Calculated properties

| Crystal | Symmetry | System | Functional | Remark | Result | lab value |
|---|---|---|---|---|---|---|
| tetragonal ordered Rb₁.₅K₀.₅Se | P-4m2 | - | HSE06 hybrid DFT | - | calculated smallest valence-to-conduction band gap at the same k-point 2.743 eV; hole effective mass (harmonic mean over directions) 2.540 m0 | - |
| orthorhombic Ba₂SrS₃ | Immm | - | HSE06 hybrid DFT | without LO-TO splitting | maximum zone-center phonon frequency (no LO-TO splitting) 213 cm-1 | - |
| rhombohedral Ba₃GeS₂O₃ | R3m | - | DFT (PBEsol) | - | transverse acoustic velocity v_T in polycrystalline form 2.047 km/s; elastic Debye temperature θ_D 238.3 K | - |
| tetragonal SrMgMnPt₂ | I-4m2 | - | PET-OMat-S (machine-learned potential) | not the ground state | V/N 21.1 Å^3/atom | - |
| hexagonal ScPdGa | P-6m2 | - | r2SCAN meta-GGA | - | bulk resistivity × MFP, basal plane 15.02 10⁻¹⁶ Ω m²; bulk resistivity × MFP, c direction 9.351 10⁻¹⁶ Ω m² | - |
| monoclinic HfTa₂Nb₂ | C2/m | - | optB88-vdW | doubtful: it includes the strain energy of another functional's geometry | heat of formation 0.04 eV atom⁻¹ | - |
| Al2S2Te | I41md | - | PET-OMAD-S (machine-learned potential) | - | arithmetic mean of the Voigt and Reuss shear moduli 21.14 GPa; Young's modulus (Voigt–Reuss–Hill average) 51.26 GPa; elastic stiffness coefficient c11 74.32 GPa; elastic stiffness coefficient c12 7.34 GPa; elastic stiffness coefficient c13 14.84 GPa; elastic stiffness coefficient c33 47.71 GPa | - |
| tetragonal Sc₂Ga | I4/mmm | - | optPBE-vdW | - | heat of formation -0.41 eV atom⁻¹ | - |
| trigonal MgGeSnS₃ | P3m1 | - | DFT (PBEsol) | - | heat of formation -0.70 eV atom⁻¹ | - |
| rhombohedral Bi₂Se₃ | R-3m | +2.4% uniaxial strain along [11-20], other dimensions held | GFN1-xTB (tight binding) | - | lowest zone-center optical phonon frequency (negative if imaginary) 25.15 cm-1 | - |
| BeCuAgGeS4 | I-4 | - | r2SCAN+SOC | - | V/N 18.5 Å^3/atom | - |
| ferroelectric LiTaO₃ | - | +3% uniaxial strain along [0001] | r2SCAN meta-GGA | - | cell length a 5.095 Å; c lattice constant 14.21 Å; volumetric mass density 7.355 g/cm3; mean NN distance 1.933 Å; min. Ta–1NN distance 1.906 Å; longest Ta–neighbour distance in the first coordination sphere 2.098 Å | unstrained LiTaO3 (R3c): a = 5.143, c = 13.756 Å (single crystal); unstrained LiTaO3 (trigonal (3m), R3c): density = 7.46 g/cm³ (single crystal) |
| rhombohedral ordered Ge₀.₇₅Si₀.₂₅ | R3m | - | Tersoff (force field) | - | V/N 21.9 Å^3/atom | - |
| cubic TaCoSi | F-43m | - | EV93 | - | mean electronic dielectric constant ε_∞ 19.21; long-wavelength index of refraction (isotropic average) 4.383; n_e − n_o 0.000 | - |
| tetragonal HfO₂ | - | -1.2% biaxial strain in the (001) plane | HSE06 hybrid DFT | - | calculated smallest valence-to-conduction band gap at the same k-point 6.482 eV | unstrained HfO2 (phase not stated): smallest direct gap = 5.9 eV |
| orthorhombic Cd₄HgS₄Te | Imm2 | -1% biaxial strain in the (001) plane | Stillinger-Weber (force field) | - | lowest zone-center optical phonon frequency (negative if imaginary) 50.13 cm-1 | - |